Simulation summary

At the optPBE-vdW level, tetragonal TiNbCu2Si4 (P4mm, No. 99) shows a N(E) within ~0.2 eV of E_F of 0.231 states/eV per atom. At the PET-OMAD-S (machine-learned potential) level, Ge2SnTe2S2 (Cm) shows a transverse wave speed c_T in a polycrystalline solid of 1.631 km/s and a Debye temperature (elastic) of 186.2 K. At the HSE06 level, rhombohedral CaLaNS (R3m, No. 160) shows a computed direct band gap of 2.971 eV. At the PBEsol level, La6IrO12 (R-3) (+0.8% uniaxial strain along [0001]) shows a total magnetic moment per atom of 0.16 Bohr magnetons per atom. According to LDA (VWN), Mg2AgAu4 (I4/mmm) has a N(E) within ~0.2 eV of E_F of 0.336 states/eV per atom. At the vdW-DF2 level, orthorhombic CdSn3O4 (Amm2, No. 38) shows a volume of 21.0 Å³ per atom. At the r2SCAN+SOC level, orthorhombic ZrZn (Pnma, No. 62) shows a N(E) within ~0.2 eV of E_F of 0.573 states/eV per atom. According to LDA+SOC, tetragonal CuAl7 (P4/mmm, No. 123) has a computed band gap of 0.00 eV.